DFT (LDA) predicts that V substituting for Ti in TiAlN [I-4m2] (1 in 10) (remark: doubtful: it includes the strain energy of another functional's geometry) has a substitution energy of 0.58 eV.
SevenNet-0 (machine-learned potential) gives Co substituting for Ni in NiSi2 [I4/mmm] (under -0.75% of biaxial strain in the (001) plane, 1 in 8) a substitution energy of -0.42 eV.
DFT-r2SCAN predicts that the neutral hydrogen self-interstitial in monoclinic ClCuH3O3Zn [P21/m] (pure-element reservoirs, 36-atom supercell) has a defect formation energy of 0.48 eV.
DFT-r2SCAN gives monoclinic As2CdCuP2Sr4 [Cm] a density of 4.492 g/cm³, a mean distance to the nearest neighbour of 2.723 Å, a lattice constant a of 16.81 Å, a lattice constant b of 4.240 Å, a lattice constant c of 7.685 Å and a β of the conventional cell of 94.85 °.